First-principles data

When cubic intermetallic MgNiPdIn (F$\bar{4}$3m) is calculated with r²SCAN, the Ni 3d orbital occupancy per atom is 9.0, the barycentre of the filled part of the Ni 3d band referenced to the Fermi energy is -1.47 eV, the Pd 4d orbital occupancy per atom is 9.5, the barycentre of the filled part of the Pd 4d band referenced to the Fermi energy is -3.47 eV, the In 5s orbital occupancy per atom is 1.3 and the barycentre of the filled part of the In 5s band referenced to the Fermi energy is -6.47 eV.